crystal; symmetry; method; remark; reciprocal of the direction-averaged inverse hole effective mass [m0]
CaHfLiNbO6; F-43m, no. 216; DFT-PBEsol; doubtful; 1.456